{"formula": "ZrTiO4", "sg": "Pc", "case": "-3.6% biaxial strain in the (010) plane", "xc": "PBEsol", "harmonic average of the effective mass of holes over crystal directions [mₑ]": 1.513}
{"formula": "HfZrO4", "sg": "P-4m2", "case": "-1.6% uniaxial strain along [110]", "xc": "r²SCAN", "remark": "doubtful", "harmonic average of the effective mass of holes over crystal directions [mₑ]": 1.282}
{"formula": "Sn2SeTe", "sg": "Pmn21", "xc": "r²SCAN+rVV10", "harmonic average of the effective mass of holes over crystal directions [mₑ]": 0.192}
{"formula": "GeSi3O8", "sg": "Cmmm", "xc": "rev-vdW-DF2", "harmonic average of the effective mass of holes over crystal directions [mₑ]": 1.340}